Compound & Symmetry & Functional & Remark & Magnetic moment [μ_B/atom] \\
\hline
GePO2F5 & C2 & r2SCAN & - & 0.0 \\
K$_2$CaZrSe$_4$ & C2/c & r²SCAN+rVV10 & - & 0.0 \\
HfRuTe & F-43m & r2SCAN & - & 0.0 \\
BaMgSi & P213 & r2SCAN & - & 0.0 \\
CoRh$_2$Ir$_2$ & I4/mmm & r2SCAN & the magnetic order is undecided & 0.4 \\
KOs$_2$In$_9$ & P6/mmm & r2SCAN & - & 0.0 \\
La$_6$Mn$_4$P$_4$O$_7$ & P$\bar{4}$m2 & r2SCAN & - & 0.0 \\
NaLa(CO$_3$)$_2$ & Pmc2$_1$ & r2SCAN & - & 0.0 \\
Ag3F13 & P1 & PBE & - & 0.0 \\
CeIr$_2$BeSi & P4/nmm & PBE & - & 0.1 \\
IrPS & Pca2$_1$ & r²SCAN+rVV10 & - & 0.0 \\
FeScO$_2$ & R$\bar{3}$m & r²SCAN+U & - & 0.8 \\
MoFeCo4Ga2 & R-3m & r2SCAN & - & 1.0 \\
La6Ru3I2 & C2/m & r2SCAN & - & 0.0 \\
NiPdCl$_4$ & P2$_1$/m & r²SCAN+U+rVV10 & - & 0.0 \\
Sr$_2$ScAsO$_6$ & Fm$\bar{3}$m & HSE06 & - & 0.0 \\
SrHg$_3$ & P6$_3$/mmc & r2SCAN & - & 0.0 \\
TlAgSe & Pnma & r2SCAN & - & 0.0 \\
Sc$_2$FeZn & P4/mmm & r2SCAN & - & 0.3 \\
HgZn$_2$WN$_4$ & Pmn2$_1$ & r2SCAN & - & 0.0 \\
Mn$_3$GaAs & P4/nmm & PBE & - & 0.2 \\
SrCa$_4$Sb$_4$ & Cmce & r²SCAN+rVV10 & - & 0.0 \\
CaCu$_4$As$_2$ & R$\bar{3}$m & r2SCAN & - & 0.0 \\
CaNd$_2$S$_2$F$_4$ & I4/mmm & PBE & 4f moments left out & 0.0 \\